DFT results

MgIn2As2 in P63/mmc, (10-10) surface, 10.5 Å film / HSE06 / calculated electronic band gap: 0.00 eV
ordered InP₀.₅Sb₀.₅ (010) in Cm, no. 8, d_slab = 8.8 Å / PBEsol / calculated electronic band gap: 0.99 eV